Calculated properties

formula & space group & system & method & remark & result \\
\hline
tetragonal CoCeGe (100) & P4/nmm & 4.1-Å-thick slab & GGA-PBEsol & doubtful & net magnetization 0.1 μ_B/atom \\
triclinic Sn$_7$Pd$_4$Sr$_3$ & P$\bar{1}$ & Au$_\text{Pd}$ (5-fold site), substitution level 1/8 & r2SCAN+SOC & - & DOS near E$_F$ (about ±0.4 eV) 0.420 states/eV per atom \\
InZr$_2$N MAX phase & - & Na$_\text{Zr}$, substitution level 1/16 & MS-PBEl & - & DOS near E$_F$ (about ±0.4 eV) 0.353 states/eV per atom \\
Ga14Se7Bi2Te12 & P1 & far pair & r2SCAN+rVV10 & doubtful: it includes the strain energy of another functional's geometry & E$_{int}$ of the pair (< 0 for attraction) -0.073 eV \\
orthorhombic CuNb$_8$ & Fmmm & - & GFN1-xTB (tight binding) & - & volume 19 A^3/atom \\
orthorhombic VNbTa$_2$O$_{10}$ & Amm2 & Mo$_\text{Ta}$ (site 1 of 2), substitution level 1/4 & r²SCAN & - & substitution energy 3.4 eV \\
orthorhombic Nb$_6$VZr & Amm2 & - & GGA-PBEsol & - & DOS near E$_F$ (about ±0.4 eV) 1.493 states/eV per atom \\
cubic dititanium carbide & - & neutral C$_\text{i}$, 24-atom supercell & r²SCAN & - & maximum change in position of a host atom 0.065 Å \\
tetragonal AgTaHf (101) & P4/nmm & 12.8-Å-thick slab & HSE & - & work function 3.9 eV \\
Ga$_2$AuPt & - & (110)-cut slab, ~9 Å thick, indexed on the ordered crystal's axes & HSE & - & DOS near E$_F$ (about ±0.2 eV) 0.245 states/eV per atom \\
monoclinic Ru$_2$NaKO$_6$ & C2/c & - & GGA-PBEsol & not the ground state & separation of the closest pair of atoms 1.735 Å \\
tetragonal Ag$_4$Au (110) & I4/mmm & 8.1-Å-thick slab & r²SCAN & - & work function 4.2 eV \\
orthorhombic SnGe$_{11}$ & C222 & neutral Ge$_\text{i}$, Sn-rich limit, 24-atom supercell & PET-OMAD-S (machine-learned potential) & - & defect formation enthalpy ΔH$_f$ 2.6 eV \\
monoclinic HgMg$_3$SSe$_3$ & Pm & - & HSE & - & calculated band-gap energy 2.3 eV \\
monoclinic UCaBa$_2$O$_6$ & P2$_1$/c & neutral Ba$_\text{U}$, 40 atoms per supercell, pure elements as reference & MACE-MPA-0 (machine-learned potential) & - & defect formation enthalpy ΔH$_f$ 13.8 eV \\
rhombohedral Ag$_6$Nb$_2$Ta & R$\bar{3}$m & - & SOGGA & - & DOS near E$_F$ (about ±0.4 eV) 0.368 states/eV per atom; ΔE$_{mix}$ vs. P6/mmm NbAg$_2$ and P6/mmm TaAg$_2$ -0.493 meV/atom \\
Tl2HgGeTe4 & I-42m & (100) surface, 8.3 Å film & HSE & - & ⟨d$_{NN}$⟩ 2.805 Å; slab thickness between the outermost nuclei 7.250 Å; separation of the closest pair of atoms 2.594 Å \\
MnFe6Ga6 & Immm & neutral Mn-on-Ga antisite (6-fold site), 26-atom cell & HSE & - & DOS near E$_F$ (about ±0.4 eV) 0.300 states/eV per atom; near-E$_F$ spin polarization -30.18 %; total magnetization of the cell 41.45 μ_B; maximum local spin moment 4.111 μ_B \\
monoclinic BaSbSe$_2$F & P2$_1$/c & two-dimensional structure, 2 layers thick & r2SCAN+rVV10 & - & E$_{vac}$ − E$_{VBM}$ 5.8 eV \\
orthorhombic Ga$_6$AuRu$_5$ & Immm & - & rev-vdW-DF2 & - & DOS near E$_F$ (about ±0.4 eV) 0.490 states/eV per atom \\
rhombohedral NiPt$_3$S$_8$ & R$\bar{3}$m & - & HSE06+D3 & - & volume 19 A^3/atom \\
tetragonal Zn$_4$Cu$_3$Ru & P4/mmm & - & r2SCAN+SOC & - & DOS near E$_F$ (about ±0.4 eV) 0.347 states/eV per atom \\
tetragonal Sn$_2$Pt$_9$Sb & P4/mmm & Al$_\text{Pt}$ (site 2 of 4), substitution level 1/18 & GGA-PBEsol & - & DOS near E$_F$ (about ±0.4 eV) 0.489 states/eV per atom \\
orthorhombic Ga$_4$NP$_2$Sb & Pmm2 & Se$_\text{Sb}$, substitution level 1/4 & GGA-PBEsol & - & DOS near E$_F$ (about ±0.4 eV) 0.141 states/eV per atom \\
tetragonal La$_5$CaS$_8$ & I$\bar{4}$ & Sr$_\text{La}$ (site 1 of 2), substitution level 1/10 & mBEEF & doubtful: it includes the strain energy of another functional's geometry & substitution energy -0.4 eV \\
monoclinic TaKS$_5$ & P2$_1$/c & neutral Va$_\text{K}$ (9-fold site), 56 atoms per supercell, pure elements as reference & GGA-PBEsol & - & defect formation enthalpy ΔH$_f$ 3.4 eV \\
cubic Ca$_8$PN$_4$ & F$\bar{4}$3m & C$_\text{N}$, dopant: C, 25% & HSE & doubtful: the average over energy may be far from the value at the Fermi level itself, and can even change the other way & DOS near E$_F$ (about ±0.4 eV) 0.403 states/eV per atom \\
Y5AuTe4 & - & (001) film, about 9 Å thick (on the ordered crystal's own axes), with Gd for the outermost Y & HISS & - & maximum local spin moment 7.217 μ_B \\
tetragonal Hf$_5$Se$_4$ & I4/m & neutral Va$_\text{Hf}$ (13-fold site), Hf-rich limit, 27-atom supercell & GGA-PBEsol & - & defect formation enthalpy ΔH$_f$ 1.7 eV \\
hexagonal SnCu$_3$ (0001) & P6$_3$/mmc & 4.2-Å-thick slab & r²SCAN & - & work function 4.4 eV \\
tetragonal Ni$_2$YbP$_2$ & I4/mmm & - & GGA-PBEsol & - & volume 13 A^3/atom \\
rhombohedral MoMnInScO$_6$ & R3 & - & PET-OMat-S (machine-learned potential) & - & volume 12 A^3/atom \\